Calculated properties

[DFT (PBEsol)] PtAlO4 in Cmmm, orthorhombic: lowest optical phonon frequency at Γ (imaginary shown as negative) = 148.3 cm^-1, λe-ph = 0.114, electron MFP at 300 K = 16.73 nm